At the r²SCAN+rVV10 level, an SnS-type monolayer of Si2STe (Si and S above, Si and Te below) (uniform polarization reversal at fixed lattice, s is the path length over all atoms) (remark: not checked against measurements) shows a polar displacement of the metals along the armchair axis at s = 2.81 Å of 0.13 Å, a polar displacement of the metals along the armchair axis at s = 3.22 Å of 0.18 Å, a polar displacement of the metals along the armchair axis at s = 3.56 Å of 0.19 Å, a polar displacement of the metals along the armchair axis at s = 3.92 Å of 0.09 Å, a polar displacement of the metals along the armchair axis at s = 4.31 Å of -0.15 Å and a polar displacement of the metals along the armchair axis at s = 4.85 Å of -0.48 Å.